Simulation summary

amorphous Al2O3 with 7.2 OH per nm², reaction O-[C3H9Si]* + HfCl4 → O-HfCl3* + [C3H9Si]Cl at a full inhibitor layer of (dimethylamino)trimethylsilane (bound by SiMe3(NMe2) + H* → SiC3H9* + C2H7N; 2.7 per nm²), 1.11 nm² cell; optB88-vdW//r2SCAN+rVV10 (remark: not checked against measurements; one patch of a glass that a learned potential made; the slab has a lower form); transition-state energy (relative to the separated reactants): 0.34 eV; activation barrier (from the adsorbed state): 1.14 eV; reaction energy (from the separated reactants to the adsorbed products): -0.52 eV; reaction energy (from the separated reactants to the separated products): -0.62 eV
bare W(110), reaction [C4H7O]* + HfCl4 → Cl* + [C4H7O]HfCl3* at a full inhibitor layer of butanoic acid (bound by nPrCOOH → C4H7O* + O* + ½ H2; 4.0 per nm²), 1.48 nm² cell; r2SCAN+rVV10 (remark: not checked against measurements); transition-state energy (relative to the separated reactants): -0.72 eV; activation barrier (from the adsorbed state): 0.65 eV; reaction energy (from the separated reactants to the adsorbed products): -0.81 eV
a-Si3N4 with 4.3 NH2/nm² and 4.3 NH/nm², reaction N-H* + HfCp(NMe2)3 → N-Hf(C5H5)(NMe2)2* + HNMe2 (HfCp(NMe2)3 = (cyclopentadienyl)tris(dimethylamido)hafnium) at a full inhibitor layer of acetic acid (bound by AcOH + NH2* → C2H3O2* + NH3; 4.3 per nm²), 1.16 nm² cell; HSE06-D3(BJ)//r2SCAN+rVV10 (remark: not checked against measurements; from a constrained structure, not a true saddle; its edge-sharing tetrahedra may be unusually reactive; one patch of a glass that a learned potential made; the slab has a lower form); transition-state energy (relative to the separated reactants): 1.36 eV; activation barrier (from the adsorbed state): 2.26 eV; shift of the transition-state energy by the inhibitor (inhibited less uninhibited surface, each at its best site): 1.96 eV
Si44N62H26 model of a-SiN:H with 20% hydrogen content, reaction Si-N + NH3 → Si-NH2 + H-N of one molecule with one Si-N bond, mean over 3 typical bonds; rev-vdW-DF2 on r2SCAN+rVV10 geometries (remark: barely checked against measurements; the glass is a bond-switching model; probably about 0.2 eV too low, to judge by coupled cluster on molecules; at some sites the attacked bond doesn't fully break); transition-state energy (relative to the free gas and the empty glass): 3.35 eV; activation barrier (from the molecule's lowest state beside the bond): 3.05 eV